Calculated properties

| crystal | symmetry | case | theory | remark | result |
|---|---|---|---|---|---|
| amorphous SiO2 surface bearing 4.1 OH groups per nm² | - | reaction O-H* + SiHCl3 → O-SiHCl2* + HCl, surface cell area 1.45 nm², p = 10 Pa | transition-state theory on ωB97M-V//r2SCAN+rVV10 | r2SCAN+rVV10 missed its lab check on sticking probabilities; one patch of a glass that a learned potential made; the adsorbed and transition states count from slightly different forms of the surface; the reference surface relaxed to a lower form; the slab has a lower form | log10 of the net rate per site in s⁻¹, ignoring competing reactions (150 °C) -4.1; log10 of the net rate per site in s⁻¹, ignoring competing reactions (250 °C) -3.6; log10 of the net rate per site in s⁻¹, ignoring competing reactions (350 °C) -3.3; log10 of the net rate per site in s⁻¹, ignoring competing reactions (450 °C) -3.0 |
| Pb-doped SnO2 (P42/mnm, 4.17% of Sn sites substituted, 1.1×10²¹ cm⁻³) | - | without spin-orbit coupling, periodic arrangement of neutral dopant atoms, undoped bulk r2SCAN cell dimensions | LAK on r2SCAN geometries | not checked against measurements | band velocity relative to the undoped band's (corrected for the array's band folding, conduction band, at the level that one electron per dopant would reach) 0.94; spectral weight kept by the unfolded band (conduction band, at the level that one electron per dopant would reach) 72 %; share of the band on Pb (conduction band, at the level that one electron per dopant would reach) 19 %; share of the band on the replaced atom before doping (conduction band, at the level that one electron per dopant would reach) 2.3 % |
| tetragonal (P42/nmc) HfO2 with Si on 6.25% of the cation sites | - | clamped to the polar phase's (001) plane at +3% biaxial strain, in its own lowest orientation, one quasi-random Hf30Si2O64 cell | LDA | not checked against measurements; the tetragonal cell is distorted, and is tetragonal only on average | shortest edge of the pseudocubic cell 4.934 Å; middle edge of the pseudocubic cell 5.097 Å; longest edge of the pseudocubic cell 5.363 Å |
| monoclinic InGaZnO4 (IGZO) | P2/m | substitutional selenium on the oxygen site (Se_O), cation-ordered structure, O site coordinated by 2 Ga + 2 Zn, average distance 2.03 Å, total magnetic moment 1 μB for q = +3 and 0 μB for q = +2, metastable configuration for q = +3 | DD-r2SCAN | one charge is never the lowest (negative U); such values missed their lab check | emission width at 0 K (electron capture at charge +3) 0.48 eV |
| Mo(110) with adsorbed BHN(CH3)2 | - | - | optB88-vdW//rev-vdW-DF2 | the same calculation in rev-vdW-DF2 missed its lab check | formation energy (against BH3(g), NH3(g), CH4(g) and H2(g)) -1.47 eV |
| polar o-phase of HfO2 (Pca2₁) | - | (111) film, -3% biaxial strain, single domain, axis 1 = long axis, axis 3 ∥ P (fluorite reference) | PBEsol | not checked against measurements | piezoelectric constant e33 -1.98 C/m²; piezoelectric constant e31 -1.09 C/m²; piezoelectric constant e32 -1.60 C/m²; piezoelectric constant e15 -0.10 C/m²; piezoelectric constant e24 0.78 C/m² |
| Cd-doped SrTiO3 perovskite (1 Cd replacing Sr per 4 f.u.) | - | stress-free, space group Cm | r2SCAN+rVV10 | not checked against measurements | effective coordination number of Sr 10.2; largest displacement of Sr from its ideal site 0.10 Å; mean bond length of Ti 1.955 Å; shortest bond of Ti 1.900 Å; effective coordination number of Ti 5.9; largest displacement of Ti from its ideal site 0.08 Å |
| C atom occupying a grain-boundary interstice in hcp Ru, asymmetric 86° boundary, (8 -9 1 5)/(4 -3 -1 -15) | - | number 3 of 84 candidate sites, most stable first, ranked by a machine-learned force field, solute areal density 0.97 nm⁻² | LAK + Landauer transport | the same calculation in r2SCAN missed its lab check on pure metals' clean boundaries | specific resistance added to the clean boundary's -0.008 fΩ m²; specific resistance 0.814 fΩ m²; mean electron reflection probability (incident from the (8 -9 1 5) grain) 54.2 %; mean electron reflection probability (incident from the (4 -3 -1 -15) grain) 60.2 %; Landauer conductance per area 0.7033 ×10¹⁵ S/m² |
| p(2×2) asymmetric-dimer phase of bare Si(100) | - | band of the Si-N stretch of N bonded to two C and Si (mixed with the motion of the slab's own bonds; one mode per cell) at the reacting site after the step Hf(NEtMe)4 → Hf(NEtMe)3* + NEtMe*, 1.2 nm² surface cell | r2SCAN+rVV10 | the product may have lower forms | harmonic wavenumber 671 cm-1; harmonic wavenumber with D in place of H 612 cm-1 |
| N at the coincidence interface of Mo(110) with O-terminated α-quartz SiO2(0001) | - | most stable site, one solute atom per 1.19 nm², matched at 17:6 surface cells, rotated by 4.7°, SiO2 strained by -0.9% and -4.3% | r²SCAN | an idealized interface, with no sites tried inside the SiO2; the partner has distorted | shortest N-Mo distance from the solute 1.94 Å; shortest N-O distance from the solute 2.53 Å; Bader charge of the N solute -1.44 e; Voronoi volume of the N solute 10.5 Å³ |
| polar orthorhombic (Pca21) ZrO2 with Lu on 3.12% of the cation sites and Nb on 3.12% of the cation sites | - | stress-free, one SQS (Zr30LuNbO64), homogeneous switching, polar layers become spacers and spacers become polar | r²SCAN | not checked against measurements; another path to the same state is lower | switching barrier 73.6 meV per formula unit |
| BN | F-43m | P on N's site, with the pure elements as reservoirs | HSE06 | not checked against measurements | formation energy with Fermi level in mid gap 6.80 eV; most stable charge with Fermi level in mid gap 0.00 e; formation energy with Fermi level at valence band top (charge +1) 6.45 eV; formation energy with Fermi level at valence band top (charge 0) 6.80 eV |
| amorphous indium gallium oxide with an atomic In:Ga ratio of 3:1 | - | In atom (with a share of the trapped electrons; neighbours O at 2.12, 2.14, 2.16 and 2.27 Å; nearest metal In at 2.86 Å; 4.28 Å from the defect) at interstitial H (charge -1; as a hydroxyl; nearest metals Ga at 2.4 Å, Ga at 2.5 Å, In at 2.7 Å, Ga at 2.8 Å and In at 3.0 Å) | LAK on r2SCAN geometries | such values missed their lab check, which had only other elements; a learned potential made the glass; it may ionize in a larger cell; metals trap two of the electrons, and in HSE06 such forms are almost never as stable as charge +1; includes a lasting rearrangement of the glass | quadrupole coupling C_Q of ¹¹⁵In -58 MHz; field-gradient asymmetry η 0.84 |
| bare W(110) | - | tetrakis(tert-butoxo)hafnium adsorbed on a full inhibitor layer of pyridine (bound by pyridine → C5H4N* + ½ H2; 4.7 per nm²), less one molecule per cell,, 1.48 nm² cell, gas at 10 Pa | transition-state theory on optB88-vdW//r2SCAN+rVV10 | not checked against measurements; with estimated vibrations | log10 of the equilibrium fractional coverage by the intact molecule, ignoring reactions (250 °C) -4.7 |
| Cu(111) with adsorbed CH2NCHC(CH2)O | - | - | RPBE//rev-vdW-DF2 | the same calculation in rev-vdW-DF2 missed its lab check | formation energy (against CH4(g), NH3(g), H2O(g) and H2(g)) 8.05 eV |
| amorphous indium zinc oxide with an atomic In:Zn ratio of 1:5 | - | Zn atom (bonded to 3 O; to 4 O without the defect; 2.76 Å from the defect) at an O vacancy holding one H (charge +1; as H on metal; the missing O was bonded to 1 In and 3 Zn; nearest metals Zn at 1.9 Å, Zn at 2.0 Å, In at 2.4 Å, Zn at 2.8 Å and Zn at 3.1 Å) | HSE06 on r2SCAN geometries | such values missed their lab check; a learned potential made the glass | quadrupole coupling C_Q of ⁶⁷Zn 48.5 MHz |
| Si•(O₂Si) dangling bond near the Si(110)/SiO2 boundary | - | 1.4 Å into the amorphous SiO2 from interface 1, total charge 0, reaction: Si-H + H′2 → Si-H′ + HH′ | r²SCAN | one path at one site in one model; only H's modes are counted; the same calculation in HSE06 missed its lab check | zero-point correction to the forward barrier (with hydrogen) -0.048 eV; zero-point correction to the forward barrier (with deuterium) -0.034 eV; zero-point correction to the reverse barrier (with hydrogen) 0.011 eV; zero-point correction to the reverse barrier (with deuterium) 0.008 eV; zero-point correction to the reaction energy (with hydrogen) -0.058 eV; zero-point correction to the reaction energy (with deuterium) -0.041 eV |
| the gas-phase dissociative electron attachment e⁻ + C2F5CH2OH → CF3CFCH2OH + F⁻ | - | parent molecule: 2,2,3,3,3-pentafluoro-1-propanol | r2SCAN-D4//ωB97X-D3(BJ) | not checked against measurements | thermochemical threshold energy at 0 K 1.59 eV |
| orthorhombic SrPd4B | Pnma | crystal structure from r2SCAN, cell edges b, a, c in order of increasing length | r2SCAN + Boltzmann transport with a constant mean free path | this method missed its lab check; the mean Hall coefficient's sign depends on the scattering that is assumed; the bands' parts of the mean Hall coefficient nearly cancel, so unequal scattering could change even its sign; so anisotropic that a polycrystal's value can lie far from the mean | ordinary weak-field Hall coefficient at 295 K (negative if electron-like) (field along a) 8.76 ×10⁻¹⁰ m³/C; ordinary weak-field Hall coefficient at 295 K (negative if electron-like) (field along b) -1.23 ×10⁻¹⁰ m³/C; ordinary weak-field Hall coefficient at 295 K (negative if electron-like) (field along c) -7.41 ×10⁻¹⁰ m³/C; ordinary weak-field Hall coefficient at 295 K (negative if electron-like) (averaged over directions) 0.039 ×10⁻¹⁰ m³/C |
| an extra Pb atom in amorphous InGaZnO4 | - | mean over cells' lowest sites | HSE06 on r2SCAN geometries | not checked against measurements; a learned potential made the glass | transition level above valence band (+4/+2) 0.85 eV |
| 4H-silicon carbide | P6_3mc | substitutional arsenic on the silicon site (As_Si), 4H, Si(k) site, q = +1, defect concentration 1×10²⁰ cm⁻³, free-carrier scattering neglected, directionally averaged | r2SCAN + T-matrix and Boltzmann transport | this method missed its lab check on dopants that give free carriers | lattice thermal conductivity at 300 K (with only the defect's mass change) 226 W/(m K) |
| HF adsorbed on a free sheet of graphene | - | coverage 0.77 per nm², intact | r2SCAN+rVV10 | - | deformation energy of the surface 0.00 eV; deformation energy of the adsorbate 0.01 eV; interaction energy of the deformed adsorbate and surface -0.16 eV; nonlocal dispersion term of the adsorption energy -0.05 eV; zero-point energy change on adsorption 0.03 eV; highest harmonic wavenumber of the adsorbate 3930 cm-1 |
| amorphous Al2O3 bearing 7.2 OH groups per square nanometer | - | reacted CH2 (turned into CH3 (with H from the slab, on O)), adsorbed at a surface density of 0.90 × 10¹⁴ per cm² | r2SCAN on r2SCAN+rVV10 geometries | one small patch, and a learned potential made the glass; the surface is metastable, as it has a lower form; other products may be lower | shift of the vacuum level by the adsorbate (relative to the adsorbate-free surface) -0.01 eV |
| aqueous species Ni(P2O7)(H2O)4²⁻ | - | octahedral, triplet, ligand bound by 2 phosphoryl O; ligand, in any protonation state: pyrophosphate | ωB97M-V/SMD//B3LYP-D4 with no outer waters | - | intrinsic atomic orbital charge on Ni 1.38 e; intrinsic atomic orbital charge on the P2O7 ligand -3.49 e; mean intrinsic atomic orbital charge per water ligand 0.03 e; intrinsic atomic orbital charge on the most positive H 0.431 e; spin population on Ni 1.77 |